Computed values

At the HSE level, Pd at the C position (Pd(C)) in 4H-silicon carbide (4H polytype, hexagonal (h) C site, charge +2) (remark: from a small supercell, whose images affect the defect strongly) shows a distance from Pd to Si (the 3 nearest Si) of 2.21 Å, a stretching force constant between Pd and Si (the 3 nearest Si) of 14.2 eV/Å², a distance from Pd to Si (the 4th nearest Si) of 2.23 Å and a stretching force constant between Pd and Si (the 4th nearest Si) of 13.2 eV/Å².